{"formula": "CdZn4SeTe4", "sg": "R3m", "case": "-2.4% biaxial strain in the (10-10) plane", "xc": "PBEsol", "computed smallest direct gap [eV]": 0.302}
{"formula": "In2Ga2AlAs5", "sg": "R3m", "case": "on the lattice of In2Ga2AlP5", "xc": "HSE12", "computed smallest direct gap [eV]": 1.573}
{"formula": "Cd2GeO4", "sg": "C2/m", "case": "on the lattice of Cd2SnO4", "xc": "LDA", "computed smallest direct gap [eV]": 0.524}
{"formula": "ordered Mg0.2Zn0.8S0.4Se0.6", "sg": "R3m", "xc": "r2SCAN", "computed smallest direct gap [eV]": 2.073}
{"formula": "AlGa2SbO7", "sg": "Cm", "xc": "M06-SX", "computed smallest direct gap [eV]": 4.186}
{"formula": "Cs2AlH5", "sg": "P4/mmm", "xc": "evGW0@r²SCAN", "computed smallest direct gap [eV]": 5.109}
{"formula": "ordered Mg0.25Cd0.75Te", "sg": "P3m1", "xc": "B3PW91", "computed smallest direct gap [eV]": 2.105}
{"formula": "SiBr2Cl", "sg": "C2/m", "case": "at 1 GPa", "xc": "DD-r²SCANH", "computed smallest direct gap [eV]": 7.068}
{"formula": "Y2LuAlO6", "sg": "R-3", "xc": "PBEsol", "computed smallest direct gap [eV]": 4.112}
{"formula": "LiNbO3-type MgTiO3", "sg": "R3c", "case": "-1.5% uniaxial strain along [0001]", "measured": "unstrained MgTiO3 (geikielite, R-3): band gap = 3.7 eV", "xc": "DD-r²SCANH", "computed smallest direct gap [eV]": 5.773}
{"formula": "CsLiZnTe2", "sg": "I-4m2", "xc": "HLE17", "computed smallest direct gap [eV]": 2.210}
{"formula": "B4P3N", "sg": "Imm2", "xc": "DD-RSH-CAM", "computed smallest direct gap [eV]": 1.245}
{"formula": "Zr2Pt2SnSi", "sg": "R3m", "case": "on the lattice of Zr2Pt2GeSi", "xc": "HSE06", "computed smallest direct gap [eV]": 1.920}
{"formula": "Na2MgSiSe4", "sg": "I-42m", "case": "on the lattice of Na2CdSiSe4", "xc": "HSE06", "computed smallest direct gap [eV]": 3.268}
{"formula": "LiTaIrIn", "sg": "F-43m", "xc": "r²SCAN50", "computed smallest direct gap [eV]": 4.051}
{"formula": "ordered AlP0.25As0.25Sb0.5", "sg": "R3m", "xc": "HISS", "computed smallest direct gap [eV]": 1.542}